First-principles data

Compound & Symmetry & Case & Functional & Highest r2SCAN+U+V on-site magnetic moment [μB] \\
\hline
Li2Mn3O2F4 & #115 & element: Mn & r²SCAN+U+V (U and V by linear response) & 4.10 \\